{"compound": "a-Si48Se52", "method": "r2SCAN", "remark": "a learned potential made the glass", "static dielectric constant": 7.904}